| Compound | Symmetry | Theory | Mean atomic volume [Å³/atom] |
|---|---|---|---|
| Sc4InAlN6 | C2/m | MACE-MPA-0+D3(BJ) (machine-learned potential) | 10.9 |